K2AuBi intermetallic (space group #63); mBJ; calculated excess of the least direct gap over the band gap in mBJ: 0.06 eV
K2GeSi (space group P23); mBJ; calculated excess of the least direct gap over the band gap in mBJ: 0.00 eV